crystal	case	theory	d_min(B–F) [Å]	length of the longest boron–fluorine bond [Å]	bond length between adsorbate B and surface O [Å]	height along the surface normal, measured from the adsorbate-free slab's topmost heavy atom [Å]
clean monoclinic ZrO2(-111) slab	B atom (bonded to 3 F, and to O of the surface) of intact adsorbed BF3, coverage 0.75 per nm²	r2SCAN+rVV10	1.34	1.50	1.41	1.1